DFT results

tetragonal SrBa4O5 in I4/m by DFT-r2SCAN → formation energy from the elements -2.8 eV atom⁻¹
monoclinic Cu2AuPd2 in C2/m by DFT-r2SCAN → formation energy from the elements -0.1 eV atom⁻¹
CsHS in P21/m by MACE-MPA-0 (machine-learned potential) → formation energy from the elements -0.8 eV atom⁻¹ [measured: CsHS (Pm-3m): formation enthalpy -263.2 kJ/mol]
monoclinic GaAlCu4S6 in Cm by DFT (LDA) (remark: doubtful: it includes the strain energy of another functional's geometry) → formation energy from the elements -0.6 eV atom⁻¹
monoclinic titania (TiO2) in C2/m by MS0 → formation energy from the elements -3.3 eV atom⁻¹ [measured: TiO2 (phase not stated): formation enthalpy -944.7 kJ/mol (from enthalpy of combustion of the metal)]
tetragonal LaPtGe2Sn in I4mm by AM05 → formation energy from the elements -0.7 eV atom⁻¹
monoclinic In2CoAgAu2 in C2 by MACE-MPA-0 (machine-learned potential) (remark: not the ground state) → formation energy from the elements 0.1 eV atom⁻¹
rhombohedral VTi2ZrN4 in R3m by PET-OMAD-S (machine-learned potential) → formation energy from the elements -1.7 eV atom⁻¹
trigonal Zr3S4Se2 in P3m1 by MS-PBEl (remark: doubtful: it includes the strain energy of another functional's geometry) → formation energy from the elements -1.5 eV atom⁻¹
rhombohedral Zr2NaSbTe2 in R-3m by DFT-HSE06 → formation energy from the elements -1.0 eV atom⁻¹
trigonal PdNiTcSe6 in P312 by DFT-HSE06 (remark: doubtful: it includes the strain energy of another functional's geometry) → formation energy from the elements -0.3 eV atom⁻¹
orthorhombic Al9Mo2Nb in Fmmm by rev-vdW-DF2 → formation energy from the elements -0.3 eV atom⁻¹
cubic Mo2TaZr in Fm-3m by MACE-MPA-0 (machine-learned potential) → formation energy from the elements 0.0 eV atom⁻¹
BeAlSiPN2 in Cc by r²SCAN+D3(BJ) (remark: doubtful: it includes the strain energy of another functional's geometry) → formation energy from the elements -0.9 eV atom⁻¹
tetragonal PtRh2Sc3 in P4/mmm by SCAN (remark: doubtful: it includes the strain energy of another functional's geometry) → formation energy from the elements -1.3 eV atom⁻¹
monoclinic Tl2RbKO2 in Cm by DFT-PBEsol → formation energy from the elements -1.0 eV atom⁻¹
hexagonal IrLaGe in P-6m2 by DFT-r2SCAN → formation energy from the elements -0.9 eV atom⁻¹
hexagonal CeHI2 in P6_3/mmc by SCAN+rVV10 (remark: doubtful: it includes the strain energy of another functional's geometry) → formation energy from the elements -1.5 eV atom⁻¹
tetragonal Cd3MnSe4 in P-42m by MACE-MPA-0 (machine-learned potential) → formation energy from the elements -0.6 eV atom⁻¹
hexagonal Mo3NbSe8 in P-6m2 by HSE06+D3(BJ) → formation energy from the elements -0.8 eV atom⁻¹
BaSr2SnO in P4/mmm by DFT-r2SCAN → formation energy from the elements -1.6 eV atom⁻¹
triclinic Sr2Si3GeO10 in P-1 by MACE-MPA-0 (machine-learned potential) → formation energy from the elements -2.8 eV atom⁻¹
trigonal Zn3HgMg2Te6 in P3m1 by MACE-MPA-0 (machine-learned potential) → formation energy from the elements -0.6 eV atom⁻¹
trigonal CaBaLi2Sb2 in P-3m1 by DFT-HSE06 → formation energy from the elements -1.1 eV atom⁻¹